Calculated properties

With DFT-r2SCAN, we obtain for monoclinic Sr9LaPd4In2 (#12) (two widely spaced dopants) a minimum La–La separation of 5.567 Å.